DFT results

With ωB97X-D3(BJ), we obtain for gaseous Mn(OH)(acac)⁺ (quintet, cation of: (acetylacetonato)(hydroxo)manganese) a shortest central atom–ligand distance d(Mn–O) of 1.724 Å, a longest centre–ligand distance r_max(Mn–O) of 1.832 Å, a smallest ∠(O–Mn–O) of 95 deg and a largest O–Mn–O bond angle of 149 deg.